Q: What does r2SCAN ΔSCF give for H in an interstitial position in calcium fluoride (CaF2) (No. 225) (charge +1, atom: Ca with 8 F at 2.21 to 2.54 Å and 1 H at 2.26 Å, 2.3 Å from the defect) (remark: such values missed their lab check, which had only other elements)?
A: The Ca 2p core-level shift (CLS) referenced to the ideal bulk crystal is 0.67 eV, the Ca 2p BE shift due to initial-state effects, relative to the perfect lattice is 0.74 eV and the final-state term of the Ca 2p CLS (referenced to the defect-free bulk) is -0.07 eV.